The reaction O-H* + MoO2Cl2 → O-MoO2Cl* + HCl at a full inhibitor layer of butyl(dimethylamino)dimethylsilane (bound by SiMe2(nBu)(NMe2) + H* → SiC6H15* + C2H7N; 2.1 per nm²) on a-SiO2 with an OH site density of 4.1 sites/nm² (1.45 nm² cell) was studied in r2SCAN+rVV10 (remark: not checked against measurements; one patch of a glass that a learned potential made; the slab has a lower form), where its ETS relative to the separated reactants equals 0.44 eV, its ΔE‡ (from the adsorbed state) equals 0.97 eV, its reaction energy with the products still adsorbed, referenced to the separated reactants equals 0.11 eV and its energy of the separated products relative to the separated reactants equals 0.11 eV.